DFT results

F_i at the Al<sub>3</sub>Sc(111)/Ti(0001) CSL interface, energetically preferred site, coverage of one solute per 0.87 nm², surface cells matched 1:4, misorientation 0°, Ti in-plane strains -1.6% and -1.6%; DFT-r2SCAN (remark: an idealized interface, with no sites tried inside the Ti); minimum F-Sc distance from the solute 1.96 angstrom; minimum F-Ti distance from the solute 1.98 angstrom; μ<sub>Hirshfeld</sub>(F solute) 0.00 Bohr magnetons; site volume of the F solute from Voronoi tessellation 11.7 Å³